{"formula": "m-HfO2", "case": "Lu-on-Hf substitution complexed with a W-on-Hf substitution, charge +1, atom: O with 1 W at 1.86 Å, 1 Hf at 2.19 Å and 1 Lu at 2.35 Å, 1.9 Å from the defect", "xc": "DFT-r2SCAN", "Bader charge of O (ground state) [e]": -1.15, "change in the Bader charge of O (from the perfect crystal) [e]": 0.15}